DFT results

Bi3Sc4Te (Cmmm), Ne interstitial; r²SCAN; binding energy of one added Ne atom: -2.88 eV; volume that one added Ne atom takes up: 21.7 Å³; change of the cell's net moment with one Ne atom added: 0.00 μB
Cu2ZrSn (P63/mmc), interstitial Ne; r²SCAN; binding energy of one added Ne atom: -4.28 eV; volume that one added Ne atom takes up: 13.4 Å³; change of the cell's net moment with one Ne atom added: 0.00 μB
orthorhombic lanthanum indate, Ne interstitial; r²SCAN; binding energy of one added Ne atom: -2.81 eV; volume that one added Ne atom takes up: 7.8 Å³; change of the cell's net moment with one Ne atom added: 0.00 μB
MgLaGeSi (I4_1/amd), Ne interstitial; r²SCAN; binding energy of one added Ne atom: -2.13 eV; volume that one added Ne atom takes up: 10.3 Å³; change of the cell's net moment with one Ne atom added: 0.00 μB